Simulation summary

AgUSe3 (R-3, No. 148)
functional: r2SCAN+rVV10
absolute local spin moment on U including SOC: 1.25 μB

CuF2 (Pbca)
functional: DFT-r2SCAN
conduction-band effective mass along b: 3.2 m_e
me* along c: 27 m_e
effective mass of electrons along the crystallographic a axis: 44 m_e

Ti6IrPd (I4/mmm, No. 139)
functional: DFT-r2SCAN
imaginary dielectric function ε2 (interband only) at 0.5 eV: 101
imaginary dielectric function ε2 (interband only) at 0.75 eV: 47
imaginary dielectric function ε2 (interband only) at 1 eV: 44
imaginary dielectric function ε2 (interband only) at 1.25 eV: 37
imaginary dielectric function ε2 (interband only) at 1.5 eV: 33
imaginary dielectric function ε2 (interband only) at 2 eV: 20

VRh6Sb (P4/mmm)
functional: DFT-r2SCAN
Fermi-level DOS including spin-orbit effects: 0.55 per eV per atom